DFT results

compound & space group & case & expt. & theory & remark & result \\
\hline
CaI2 & R-3m & - & CaI2 (P-3m1): density 4 g/cm³ (298 K) & r2SCAN+D3(BJ) & - & lattice constant a 4.477 Å; length of lattice vector c 42.10 Å; ρ 4.006 g/cm³; mean NN distance 3.131 Å; average distance between I and its 3 nearest neighbours 3.131 Å \\
K$_{2}$Cu$_{2}$SeTe & #187 & - & - & PBEsol & without LO-TO splitting & highest Γ-point phonon frequency 223 cm^-1 \\
YbNi$_{4}$Zn & #216 & - & - & r2SCAN & doubtful & V/N 12.9 A^3/atom \\
Ag$_{2}$GaBSSe$_{3}$ & #1 & - & - & TM & doubtful: the cell isn't fully relaxed & CBM effective mass 0.19 m0 \\
HfAlC$_{2}$ & #123 & - & - & LDA & without LO-TO splitting & highest Γ-point phonon frequency 677 cm^-1 \\
ZrPbPtS$_{6}$ & #156 & at the lattice parameters of ZrSnPtS$_{6}$ & - & HSE06 & - & calculated smallest direct gap 1.631 eV \\
HfZr$_{2}$TiO$_{8}$ & #35 & - & - & B3PW91 & - & calculated smallest direct gap 4.603 eV \\
BaPdZn$_{2}$Si & #107 & - & - & PET-OMat-S (machine-learned potential) & without LO-TO splitting & highest Γ-point phonon frequency 245 cm^-1 \\